When the band of the bend of OH bonded to two Hf (mixed with the Hf-O stretch of OH bonded to two Hf; the 4th highest in wavenumber of 5 such; one mode per cell) at the reacting site after the step (O)2HfCl2* + H2O → (O)2HfCl(OH)* + HCl (earlier: HfCl4 binds at O-H and loses Cl as HCl, then the grafted group loses Cl as HCl to another O-H) on hydroxylated (1̄11)-oriented monoclinic HfO₂ surface with 2.3 × 10¹⁴ terminal and 2.3 × 10¹⁴ bridging OH per cm² (simulation cell of 1.3 nm²) is calculated with r²SCAN+rVV10 (remark: not checked against measurements; the product may have lower forms; less sure, as it couples to atoms that were held), the I_IR per cell (E ⊥ surface) is 19 km/mol. When a Zn atom (neighbours O at 1.91, 1.95, 2.03 and 2.05 Å; H at 1.79 Å; nearest metal Ga at 3.05 Å; 1.79 Å from the defect) at interstitial H (charge 0; as H on metal; nearest metals Zn at 1.8 Å, Zn at 2.0 Å, In at 2.3 Å, Ga at 2.7 Å and Ga at 3.1 Å) in amorphous InGaZnO4 (cooled at 270 K/ps) is calculated with r2SCAN (remark: a learned potential made the glass; this form is never the stable one in HSE06), the s-like net spin within the atom's PAW radius is -0.014 electrons, the p component of the local spin magnetization in the PAW sphere is -0.007 electrons and the l = 2 spin population in the atom's PAW augmentation sphere is 0.074 electrons. When Hᵢ diffusion in AlIr in Pm3̄m (rate-limiting transition state for 3D diffusion, H with 1 Ir and 2 Al neighbors) is calculated with r2SCAN (remark: the real crystal is probably full of vacancies, unlike this ideal one; rough, from a coarse k-mesh), the Ω_rel is 4.8 Å3. We ran transition-state theory on HSE06-D3(BJ)//r²SCAN+rVV10 on the etch step HBr(g) → Br (on 1 Ti) + H (on 1 O) (HBr splitting its H-Br bond, starting over Ti and O) on hydroxylated anatase TiO₂(001) carrying 4.7 singly coordinated OH per nm² (cell area 1.28 nm²) (remark: not checked against measurements) and found that its base-10 logarithm of the forward rate per unoccupied site in s⁻¹, from the gas at 1 Torr, 250 °C is 4.6, its base-10 logarithm of the forward rate per unoccupied site in s⁻¹, from the gas at 1 Torr, 600 °C is 4.0, its log10 of the rate constant (s⁻¹) from the adsorbed state at 25 °C is 10.1, its log10 of the rate constant (s⁻¹) from the adsorbed state at 250 °C is 10.9 and its log10 of the rate constant (s⁻¹) from the adsorbed state at 600 °C is 11.4.